Calculated properties

crystal	symmetry	system	theory	remark	result
orthorhombic Ag4AuPd3Sc4	Imm2	-	SevenNet-l3i5 (machine-learned potential)	-	formation enthalpy -0.63 eV atom⁻¹
orthorhombic Ir2VTaO8	Immm	+1% biaxial strain in the (001) plane, other dimensions held	AM05	-	computed E_gap 0.00 eV
orthorhombic TiNa2Cs2Te4	C222	-	DFT-PBEsol	without LO-TO splitting	highest-frequency Γ mode without LO–TO splitting 283 cm⁻¹
tetragonal Rh2WMg	P4/mmm	-	DFT-HSE06	-	Debye temperature ΘD from the average sound velocity 403.7 K
hexagonal ZrN	P-62m	-	PET-OMAD-S (machine-learned potential)	-	lowest zone-center optical phonon frequency (negative if imaginary) 165.8 cm⁻¹
monoclinic AlInSc2N4	P2/m	-	DFT-PBEsol	-	arithmetic mean of the Voigt and Reuss shear moduli 129.8 GPa; VRH-averaged elastic modulus E 323.5 GPa; Poisson's ratio (Hill) 0.246; longitudinal acoustic velocity (polycrystalline average) 8.365 km/s; aggregate shear-wave velocity VS 4.856 km/s
ScCu4Ga	Cmmm	on the lattice of YCu4Ga	LDA (VWN)	-	density of states within about 0.2 eV of the Fermi energy 0.551 states/eV per atom
tetragonal NbLuSi	P4/nmm	-	DFT-r2SCAN	-	density of states within about 0.2 eV of the Fermi energy 0.897 states/eV per atom; elastic tensor component C11 121.6 GPa; elastic tensor component C12 150.2 GPa; elastic tensor component C13 72.27 GPa; elastic tensor component C33 225.4 GPa; elastic tensor component C44 71.70 GPa
rhombohedral MoTa4	R-3m	+0.75% uniaxial strain along [11-20]	SevenNet-l3i5 (machine-learned potential)	-	lowest zone-center optical phonon frequency (negative if imaginary) 93.63 cm⁻¹
orthorhombic Ge5Si2C	Cmm2	at 4 GPa	DFT-r2SCAN	-	length of lattice vector a 7.406 Å; cell parameter along the b axis 7.458 Å; lattice parameter c 5.251 Å; density 4.939 g cm⁻³; mean nearest-neighbor separation 2.147 Å; minimum distance from C to its nearest neighbors 1.981 Å
cubic Al2SrO4	Fd-3m	-	MACE-MPA-0 (machine-learned potential)	-	bulk modulus B 157 GPa
AgHg2GaTe4	I-42m	+1.2% biaxial strain in the (001) plane	r²SCAN+D3(BJ)-ATM+SOC	-	cell volume per atom 32.6 A^3/atom
orthorhombic PtPbS2Se2	Imm2	-	DFT-HSE06	doubtful: it includes the strain energy of another functional's geometry	formation enthalpy -0.25 eV atom⁻¹
Pt2Mo-type Ni2V	Immm	-1.6% biaxial strain in the (010) plane	DFT-r2SCAN	-	maximum first-shell bond length around nickel 2.518 Å; strain component in the direction normal to (010) 2.171 %
tetragonal Co2YGe2	I4/mmm	-3% biaxial strain in the (001) plane	DFT (LDA)	-	density of states within about 0.2 eV of the Fermi energy 0.470 states/eV per atom; total energy per atom referenced to zero strain 21.18 meV atom⁻¹; average in-plane stress (tensile positive) -7.990 GPa
monoclinic GaIn5As2Sb4	C2	-	SOGGA	-	cell volume per atom 31.0 A^3/atom